First-principles data

Compound; Symmetry; System; Functional; Germanium heat of solution [eV]; Enthalpy of dissolution per Ge atom at saturation [eV]; Relaxation volume of the Ge solute [Å^3]
Hf4ZrN5; I4/m; dilute Ge solute; r²SCAN; 2.69; 3.34; 15.6